Computed values

tetragonal Ca4Mg(1 1 0) in I4/m, 13.6 Å thick by r2SCAN+rVV10 => average DOS within approximately ±0.2 eV of the Fermi level 1.286 states/eV per atom
tetragonal Al2Ta3 in P4/mbm by WC => average DOS within approximately ±0.2 eV of the Fermi level 0.316 states/eV per atom
CrB-type VB in Cmcm, (100) surface, 9.0 Å film by LDA (VWN) => average DOS within approximately ±0.2 eV of the Fermi level 0.697 states/eV per atom
tetragonal MoNi2Ti3(1 1 0) in P4/mmm, 8.7 Å thick by SG4 => average DOS within approximately ±0.2 eV of the Fermi level 1.312 states/eV per atom
W2Rh3Zn in P4/mmm, (110) surface, 3.9 Å film by DFT-PBEsol => average DOS within approximately ±0.2 eV of the Fermi level 1.063 states/eV per atom
hexagonal Au3Mn(0001) in P6_3/mmc, 11.7 Å thick by optPBE-vdW (remark: not the ground state) => average DOS within approximately ±0.2 eV of the Fermi level 0.474 states/eV per atom, largest local magnetic moment (spin contribution) 4.081 Bohr magnetons
tetragonal CrMo4V4(1 1 0) in I4/mmm, 12.8 Å thick by DFT-PBEsol => average DOS within approximately ±0.2 eV of the Fermi level 0.764 states/eV per atom
tetragonal CsNaSb(1 0 0) in I4/mmm, 10.9 Å thick by optPBE-vdW => average DOS within approximately ±0.2 eV of the Fermi level 0.739 states/eV per atom
MnAu2Ag in I-4m2 by DFT-r2SCAN => average DOS within approximately ±0.2 eV of the Fermi level 0.332 states/eV per atom, mean carrier speed at the Fermi energy 9.014 10⁵ m/s, electron spin polarization in an energy window around E_F -20.01 %, largest local magnetic moment (spin contribution) 4.402 Bohr magnetons
tetragonal Al2Rh2Sr(1 0 0) in P4/nmm, 8.6 Å thick by DFT (LDA) => average DOS within approximately ±0.2 eV of the Fermi level 0.509 states/eV per atom
orthorhombic GeV5(0 1 0) in Cmmm, 12.2 Å thick by DFT-PBEsol => average DOS within approximately ±0.2 eV of the Fermi level 1.221 states/eV per atom
orthorhombic FeNi5(0 1 0) in Cmmm, 15.6 Å thick by DFT-r2SCAN => average DOS within approximately ±0.2 eV of the Fermi level 0.791 states/eV per atom, largest local magnetic moment (spin contribution) 3.085 Bohr magnetons
tetragonal Sc5SiTe4(1 0 0) in I4/m, 4.5 Å thick by HSE12s => average DOS within approximately ±0.2 eV of the Fermi level 0.437 states/eV per atom
orthorhombic Bi2CaIn2Sn(1 1 0) in Pmc2_1, 8.5 Å thick by DFT-PBEsol => average DOS within approximately ±0.2 eV of the Fermi level 0.189 states/eV per atom
tetragonal Pt7Ti(1 0 0) in I4/mmm, 7.8 Å thick by DFT-r2SCAN => average DOS within approximately ±0.2 eV of the Fermi level 0.905 states/eV per atom
PdNi2 in P-3m1, (10-10) surface, 6.7 Å film by DFT-HSE06 => average DOS within approximately ±0.2 eV of the Fermi level 0.272 states/eV per atom, electron spin polarization in an energy window around E_F -19.30 %, largest local magnetic moment (spin contribution) 1.366 Bohr magnetons